Simulation summary

SevenNet-l3i5 (machine-learned potential) gives ordered Ba$_{0.25}$Sr$_{0.5}$Ca$_{0.25}$Zr$_{0.5}$Ti$_{0.5}$O$_3$ (R3m) (remark: doubtful: the cell and its end members may not have kept one structure) an energy of mixing from BaSr3Zr2Ti2O12 and BaCa3Zr2Ti2O12 in the R3m structure of -1.113 meV/atom.